First-principles data

F-43m GaSb host with tellurium incorporated at 3.12% of the antimony lattice positions (5.5×10²⁰ cm⁻³), periodic array of neutral dopants, at the undoped r2SCAN+rVV10 lattice, no spin-orbit coupling by r²SCAN (remark: not checked against measurements) => electron–dopant scattering potential (rms matrix element × cell volume) for states 0.89 Å⁻¹ apart and 0.14 eV from the band edge 61 eV Å³